{"formula": "TiNbAlC", "sg": "P-6m2, no. 187", "case": "Al-site Sn (next to 6 Al and 6 Ti), x_Sn = 12.5%", "xc": "DFT (PBEsol)", "density of states within about 0.4 eV of the Fermi level [states/eV per atom]": 0.351}
{"formula": "tetragonal LaC2", "sg": "I4/mmm, no. 139", "case": "(001)-oriented surface, t_film = 19.6 Å", "xc": "PBE+D3(BJ)", "density of states within about 0.2 eV of the Fermi level [states/eV per atom]": 0.329}
{"formula": "Ta2NbC3", "sg": "C2/m, no. 12", "case": "Nb-site Ti, 1 in every 5 substituted", "xc": "rSCAN", "remark": "doubtful: it includes the strain energy of another functional's geometry", "substitution energy [eV]": -1.18}
{"formula": "In2PSb", "sg": "P3m1, no. 156", "case": "(11-20)-oriented surface, t_film = 6.6 Å", "xc": "DFT (PBE)", "calculated band gap [eV]": 0.67}
{"formula": "TiO2(B)", "case": "(001)-oriented surface, t_film = 18.8 Å", "xc": "DFT (PBE)", "electron affinity [eV]": 4.41, "observed": "TiO2 (rutile, P42/mnm): electron affinity 4 eV"}
{"formula": "TiGeAs2O", "sg": "P21, no. 4", "xc": "RPBE", "calculated band gap [eV]": 0.43}
{"formula": "WTiS2Te2", "sg": "P-6m2, no. 187", "case": "Te-site Cl, x_Cl = 12.5%", "xc": "DFT-LDA", "density of states within about 0.4 eV of the Fermi level [states/eV per atom]": 0.481, "net spin moment of the cell [μB]": 0.000, "largest spin moment on one atom [μB]": 0.001}
{"formula": "Sc3Al2N5", "sg": "C2/m", "xc": "MACE-MPA-0 (machine-learned potential)", "shear modulus (Hill average) [GPa]": 138.0, "Young's modulus (Hill average) [GPa]": 341.4}
{"formula": "GeSi2N4", "sg": "Pm, no. 6", "case": "neutral missing Si atom (site 1 of 4), 28-atom cell, chemical potentials of the pure elements", "xc": "PET-OMat-S (machine-learned potential)", "defect formation energy [eV]": 11.09}
{"formula": "TiWTaC3", "sg": "P3m1", "xc": "r2SCAN meta-GGA", "density of states within about 0.2 eV of the Fermi level [states/eV per atom]": 0.327}
{"formula": "FeSi-type RuSi", "sg": "P213", "case": "Cu substituting for Ru, 1 in 32", "xc": "DFT (PBEsol)", "remark": "doubtful: it includes the strain energy of another functional's geometry", "substitution energy [eV]": 1.06}
{"formula": "c-Si", "case": "(001)-oriented surface, d_slab = 20.5 Å, hydrogen termination", "xc": "AM05", "electron affinity [eV]": 3.95}